First-principles data

Calculations on Mg2GeSiSb4 (I-4) with LDA yield a hole conductivity effective mass (directional harmonic mean) of 0.128 m_e. With r²SCAN, we obtain for cubic As1 I1 Li6 O5 (F-43m, #216) (remark: doubtful) a hole conductivity effective mass (directional harmonic mean) of 3.005 m_e. Calculations on rhombohedral Cl1 Na2 O6 Sc1 (R-3, #148) with SOGGA yield a hole conductivity effective mass (directional harmonic mean) of 2.725 m_e, a modulus of rigidity (Hill average) of 80.04 GPa, a modulus of elasticity (Hill average) of 201.8 GPa, a C11 of 258.2 GPa and a C12 of 92.96 GPa. With BEEF-vdW, we obtain for orthorhombic lithium silver chloride Li2AgCl3 (Immm, #71) a hole conductivity effective mass (directional harmonic mean) of 1.806 m_e. With LDA, we obtain for tetragonal titanium platinum indium antimonide Ti2Pt2InSb (I-42d, #122) a hole conductivity effective mass (directional harmonic mean) of 0.846 m_e. Calculations on Y4SeS5 (Cm) with GGA-PBEsol yield a hole conductivity effective mass (directional harmonic mean) of 0.605 m_e, a modulus of rigidity (Hill average) of 32.16 GPa, a modulus of elasticity (Hill average) of 79.51 GPa, a maximum zone-centre phonon frequency ω_max of the modelled cell of 303.2 cm⁻¹, a mixing enthalpy with respect to C2/m Y2Se3 and C2/m Y2S3 of -1.895 meV atom⁻¹ and a Poisson's ratio ν_H in the Hill approximation of 0.236. With LDA, we obtain for rhombohedral lead zinc selenide PbZn3Se4 (R3m, #160) a hole conductivity effective mass (directional harmonic mean) of 0.432 m_e. Calculations on rhombohedral Al2 Se1 Te1 (R3m, #160) with r²SCAN+rVV10 yield a hole conductivity effective mass (directional harmonic mean) of 0.421 m_e. Calculations on tetragonal barium lutetium oxide Ba3Lu2O6 (I4/mmm, #139) with LDA yield a hole conductivity effective mass (directional harmonic mean) of 1.695 m_e. Calculations on tetragonal potassium cadmium tin sulfide K2CdSnS4 (I-4, #82) with r²SCAN+D3(BJ)-ATM yield a hole conductivity effective mass (directional harmonic mean) of 0.851 m_e. With GGA-PBEsol, we obtain for tetragonal magnesium gallium tin nitride MgGa2SnN4 (I-42m, #121) a hole conductivity effective mass (directional harmonic mean) of 0.353 m_e, a modulus of rigidity (Hill average) of 78.10 GPa, a modulus of elasticity (Hill average) of 200.9 GPa, a C11 of 208.9 GPa and a C12 of 127.7 GPa. Calculations on rhombohedral scandium aluminum nitride Sc4Al3N7 (R3m, #160) with r²SCAN yield a hole conductivity effective mass (directional harmonic mean) of 0.463 m_e.